Calculations on triclinic CoTi3Sn2(PO4)6 (P1, #1) with r²SCAN+U yield a magnetisation of 0.075 T.
Calculations on cubic PaPdCu4 (F-43m, #216) with r2SCAN yield an electrons per atom (filled shells, Pa 6d) of 3.8, a band centre from the Fermi level (filled shells, Pa 6d) of -3.14 eV, an electrons per atom (filled shells, Pa 5f) of 1.6, a band centre from the Fermi level (filled shells, Pa 5f) of -1.73 eV, an electrons per atom (filled shells, Pd 4d) of 9.2 and a band centre from the Fermi level (filled shells, Pd 4d) of -3.24 eV.
Calculations on Zr3TaRu4 (R-3m) with r2SCAN yield a states at the Fermi level of 0.47 per eV per atom.
Calculations on monoclinic C14H9NOS (P2_1, #4) with r²SCAN+rVV10 shifted to the HSE06 gap yield a refractive index at 589 nm (along b) of 1.70, a refractive index at 589 nm (at 47° from a) of 1.89 and a refractive index at 589 nm (at 30° from c) of 2.23.
Calculations on LaMoO4Cl (P21/c) with r2SCAN yield a volume of 16 Å³ per atom.
With r2SCAN, we obtain for rock-salt GeSe (Fm-3m) a mean Bader charge (Ge) of 0.72 e and a mean Bader charge (Se) of -0.72 e.
With r²SCAN+rVV10, we obtain for monoclinic TaNi2TeSe2 (P2_1/m, #11) a resistivity times mean free path along worst axis of 120 ×10⁻¹⁶ Ω m².
With r2SCAN, we obtain for orthorhombic Ag5InGa2 (Immm, #71) a unscreened plasma energy of free electrons of 7.10 eV, a least unscreened plasma energy over polarisations of 6.95 eV, a lowest plasmon of 10.24 eV, a plasmonic quality −ε1/ε2 at 633 nm of 1.5, a sunlight absorbed by an opaque piece of 19 % and a daylight through a 10 nm film of 22 %.